Calculations on O_i–H_i in InGaZnO4 (P2/m, No. 10) (Ga and Zn ordered in rows, charge 0, spin 1/2, about C1 symmetry, nucleus: H with 1 O at 0.97 Å, part of the defect, 2.7 Å from the atom with the most spin) with r2SCAN on HSE06 geometries (remark: this charge is never the stable one) yield a ¹H isotropic hyperfine coupling constant of -11.1 MHz, an electron–nuclear dipolar coupling A_dip of ¹H (A∥ = A_iso + 2A_dip) of 8.53 MHz and a N↑ − N↓ in the atom's Voronoi cell of 0.004 electrons.